Calculated properties

formula & system & functional & remark & result \\
\hline
methylated amorphous SiO2 (a model of SiOCH), with 2.8 Si-CH3 and 1.4 OH per nm² & reaction OH* + toluidine → C7H8N* + H2O (toluidine = p-toluidine), 1.45 nm² cell & r²SCAN+rVV10 & this method missed its lab check on barriers; one patch of a glass that a learned potential made; the slab may have a lower form & ΔE‡ (from the adsorbed state) 1.92 eV; transition-state energy referenced to the reactants at infinite separation 0.89 eV \\
wurtzite CoO(0001) with 5.7 bridging OH per nm² (a model of native cobalt oxide) & reaction O-H* + MoO2Cl2 → O-MoO2Cl* + HCl, 1.40 nm² cell & rev-vdW-DF2//r²SCAN+rVV10 & r2SCAN+rVV10 missed its lab check on barriers; a lower path may exist; a structure isn't fully relaxed; includes a rearrangement of the surface; other bonds change too; this method nearly closes the oxide's gap & ΔE‡ (from the adsorbed state) 1.37 eV \\
amorphous Al2O3 with 7.2 OH per nm² & reaction O-H* + RuCp2 → O-Ru(C5H5)* + CpH (RuCp2 = bis(cyclopentadienyl)ruthenium), 1.11 nm² cell & HSE06-D3(BJ)//r²SCAN+rVV10 & r2SCAN+rVV10 missed its lab check on barriers; one patch of a glass that a learned potential made; the slab has a lower form & ΔE‡ (from the adsorbed state) 2.34 eV; transition-state energy referenced to the reactants at infinite separation 1.35 eV \\
otherwise H-passivated Si(001)-2×1 surface with Ge as the topmost atomic layer & reaction Cl* + H* → HCl(g) (recombinative desorption) at the two atoms of one dimer (Ge-Cl and Ge-H), 2.36 nm² cell & rev-vdW-DF2//r²SCAN+rVV10 & r2SCAN+rVV10 missed its lab check on barriers; no saddle was found & activation energy E$_a$ 1.87 eV \\